Calculated properties

Compound, System, Functional, Remark, "EB(Zn 2p3/2) (adsorbate-free surface E_vac = 0, calibrated to one experimental line) [eV]"
"hydroxylated wurtzite ZnO(0001), with 5.6 bridging OH per nm²", "surface Zn atom (bonded to 4 O, and to Cl of the adsorbate; 1.1 Å below the adsorbate-free surface's top heavy atom) beside intact adsorbed HfCl4, coverage 0.92 per nm²", PBEsol ΔSCF on r2SCAN+rVV10 geometries, "its lab check passed, but had no case like this; the slab has an unscreened polarization field; the slab's own field lowers the top's lines by roughly 0.2 eV against the substrate's; its calibration, in a metal, may not carry over; a bond of the surface opens", 1024.35
"Ge(100)-2×1 surface saturated with H–Ge–Ge–OH dimers, all oriented the same way within a row", "Zn atom (in C2H5Zn; bonded to C, and to 2 O of the surface) of the adsorbed product of the step O-H* + ZnEt2 → O-ZnEt* + C2H6, at a coverage of 0.78/nm²", HSE06 ΔSCF on r2SCAN+rVV10 geometries, "its lab check passed, but had no case like this; its calibration, in a metal, may not carry over; the product may have lower forms", 1026.66